DFT results

## Ir<sub>3</sub>Ru<sub>3</sub>W<sub>2</sub> (space group P-6m2, No. 187), Ta-on-W substitution (site 1 of 2), 1 in 6
hybrid DFT (HSE06) results
substitutional energy: -1.02 eV

## Nb<sub>2</sub>Ti<sub>2</sub>CN<sub>3</sub> (space group P4mm, No. 99), P-on-N substitution (site 3 of 3), 1 in 12
DFT (r2SCAN) results
substitutional energy: 3.65 eV

## MoNiAl10 (space group R-3), Mn substituting for Ni, 1 in 4
MACE-MPA-0 (machine-learned potential) results
substitutional energy: -0.28 eV

## YbH2O2Cl (space group P21/m), F substituting for Cl, 1 in 4
OFR2 results
remark: doubtful: it includes the strain energy of another functional's geometry
substitutional energy: -1.74 eV

## In<sub>2</sub>CuAuTe<sub>4</sub> (space group I-42m, No. 121), Hg-on-Au substitution, 1 in 5
WC results
remark: doubtful: it includes the strain energy of another functional's geometry
substitutional energy: 0.06 eV

## NaKC<sub>2</sub> (space group Pnma, No. 62), Cs-on-K substitution, 1 in 8
hybrid DFT (HSE06) results
remark: doubtful: it includes the strain energy of another functional's geometry
substitutional energy: 0.36 eV

## bismuth indate (space group R3c, No. 161), Tl-on-In substitution, 1 in 8
r²SCAN+SOC results
remark: doubtful: it includes the strain energy of another functional's geometry
substitutional energy: 2.84 eV

## CoRb<sub>5</sub>TeO<sub>2</sub> (space group P4/mmm, No. 123), Cs-on-Rb substitution (10-fold site), 1 in 20
DFT (r2SCAN) results
substitutional energy: -0.01 eV

## AlPd<sub>5</sub>Nb (space group P4/mmm, No. 123), Zn-on-Pd substitution (11-fold site), 1 in 20
optB88-vdW results
remark: doubtful: it includes the strain energy of another functional's geometry
substitutional energy: 1.59 eV

## Zn<sub>4</sub>HgSSe<sub>4</sub> (space group R3m, No. 160), P-on-Se substitution (site 1 of 4), 1 in 12
DFT (PBEsol) results
substitutional energy: 1.61 eV

## ScLa<sub>2</sub> (space group R32, No. 155), Ca-on-La substitution (next to 6 La and 6 Sc), 1 in 16
SevenNet-l3i5 (machine-learned potential) results
substitutional energy: 0.35 eV

## GaIn<sub>3</sub>As<sub>4</sub> (space group Cm, No. 8), Pb-on-Ga substitution (site 1 of 2), 1 in 6
MACE-MPA-0 (machine-learned potential) results
substitutional energy: 0.86 eV

## InAgAuPd (space group I-4m2, No. 119), Ni-on-Pd substitution, 1 in 8
DFT (r2SCAN) results
substitutional energy: 1.11 eV

## GaCu<sub>2</sub>Zr (space group Fm-3m, No. 225), Al-on-Ga substitution, 1 in 8
DFT (PBEsol) results
substitutional energy: -0.20 eV

## AlGa<sub>5</sub>As<sub>4</sub>Sb<sub>2</sub> (space group P3m1, No. 156), Te-on-Sb substitution (next to 4 Ga), 1 in 8
hybrid DFT (HSE06) results
remark: doubtful: it includes the strain energy of another functional's geometry
substitutional energy: 0.43 eV

## TiMnAgS<sub>4</sub> (space group Imma, No. 74), Pb-on-Ag substitution, 1 in 4
SevenNet-l3i5 (machine-learned potential) results
substitutional energy: 0.05 eV

## skutterudite rhodium triphosphide, Ag-on-Rh substitution, 1 in 8
DFT (r2SCAN) results
substitutional energy: 4.22 eV

## Zn<sub>3</sub>Mg<sub>2</sub>SSe<sub>4</sub> (space group R3m, No. 160), Cd-on-Mg substitution (site 2 of 2), 1 in 8
hybrid DFT (HSE06) results
remark: doubtful: it includes the strain energy of another functional's geometry
substitutional energy: 1.36 eV

## LuSi2NbO8 (space group I-4), Al substituting for Si (site 2 of 2), 1 in 8
DFT (r2SCAN) results
substitutional energy: 2.07 eV

## In<sub>7</sub>P<sub>3</sub>As<sub>3</sub>Sb (space group Imm2, No. 44), Te-on-P substitution (site 2 of 3), 1 in 6
hybrid DFT (HSE06) results
remark: doubtful: it includes the strain energy of another functional's geometry
substitutional energy: 0.66 eV

## Rb2Pt3Se4 (space group Fmmm), Ba substituting for Rb, 1 in 8
WC results
remark: doubtful: it includes the strain energy of another functional's geometry
substitutional energy: -0.41 eV

## AlCu<sub>4</sub>Ca<sub>2</sub>Ge<sub>3</sub> (space group C222, No. 21), Au-on-Cu substitution (site 3 of 3), 1 in 12
hybrid DFT (HSE06) results
substitutional energy: -0.54 eV

## fergusonite lutetium orthoniobate (space group C2/c, No. 15), Bi-on-Nb substitution, 1 in 4
hybrid DFT (HSE06) results
substitutional energy: 7.80 eV

## CdZn3SeTe3 (space group R3m), In substituting for Cd, 1 in 4
DFT (r2SCAN) results
substitutional energy: 1.14 eV